compound & space group & functional & remark & formation energy [eV/atom] & experiment \\
\hline
Pd$_{3}$PtTe$_{4}$ & C2/m & DFT-LDA & doubtful: it includes the strain energy of another functional's geometry & -0.34 & - \\
Ni$_{5}$PtB$_{6}$ & Cm & r²SCAN & - & -0.11 & - \\
Sr$_{2}$ZrO$_{3}$F$_{2}$ & P4/nmm & SevenNet-l3i5 (machine-learned potential) & - & -3.43 & - \\
CsKLi$_{2}$ZrTe$_{4}$ & P2 & r²SCAN & - & -1.23 & - \\
CaLiYIn & F$\bar{4}$3m & BEEF-vdW & - & -0.26 & - \\
AuInTe$_{2}$ & R3m & HSE & doubtful: it includes the strain energy of another functional's geometry & -0.29 & - \\
ordered Sc$_{0.8}$Ga$_{0.2}$N & R$\bar{3}$m & r²SCAN & - & -1.78 & - \\
Na2TlPSe4 & I-42m & DFT-LDA & - & -0.54 & - \\
Sc$_{4}$As$_{3}$Se & Pm$\bar{3}$m & r²SCAN & - & -1.71 & - \\
Ti$_{3}$Te & Pm$\bar{3}$m & r²SCAN & - & -0.34 & - \\
InB$_{4}$NAs$_{4}$ & R3m & DFT-LDA & - & -0.10 & - \\
TlVF$_{6}$ & R$\bar{3}$m & DFT-LDA & - & -2.88 & - \\
Hf2AlC & R3m & GGA-PBEsol & - & -0.71 & - \\
Hf$_{2}$Ge & I4/mcm & MACE-MPA-0 (machine-learned potential) & - & -0.65 & - \\
Hf2S3Se & P-3m1 & HSE06+D3(BJ) & - & -1.79 & - \\
cubic antiperovskite Sr$_{3}$SiO & - & GGA-PBEsol & - & -1.37 & - \\
ordered Ra$_{2}$SrSe$_{1.5}$S$_{1.5}$ & C2 & r²SCAN & - & -2.28 & - \\
TaSi & P$\bar{6}$m2 & HSE & - & -0.32 & - \\
LuPd$_{2}$Sn & Fm$\bar{3}$m & SevenNet-l3i5 (machine-learned potential) & - & -0.90 & - \\
Sc$_{2}$Pd$_{2}$LiAu & Amm2 & HSE & - & -0.82 & - \\
LaZr$_{2}$Ir$_{2}$ & I4/mmm & r²SCAN & - & -0.86 & - \\
YCuZn4 & R3m & LAK & doubtful: it includes the strain energy of another functional's geometry & -0.14 & - \\
Cs2AgAs & Cmcm & r²SCAN+D4 & - & -0.45 & - \\
MgMoO$_{4}$ & P2$_{1}$/c & HSE & - & -2.31 & MgMoO4 (C2/m): formation enthalpy -1401.2 kJ/mol (298 K) \\
ZnCd$_{2}$O$_{3}$ & Cc & HSE & - & -1.17 & - \\
ordered In$_{0.5}$Al$_{0.25}$Ga$_{0.25}$Se & I$\bar{4}$2m & DFT-LDA & - & -0.57 & - \\
Cd5S4Te & I-4 & r²SCAN & - & -0.76 & - \\
Sr$_{2}$GeO$_{4}$ & P2$_{1}$/m & vdW-DF2 & - & -2.72 & - \\
Mo$_{5}$Ru$_{3}$ & P4/mmm & r²SCAN+SOC & doubtful: it includes the strain energy of another functional's geometry & 0.24 & - \\
PbYAgS$_{2}$Se & Cmcm & HSE & - & -1.13 & - \\
Hg$_{3}$SeTe$_{2}$ & Imm2 & MS-B86bl & - & -0.20 & - \\
Ba$_{4}$BiTe$_{2}$Br & I4/mmm & PBEsol+D3 & - & -1.78 & - \\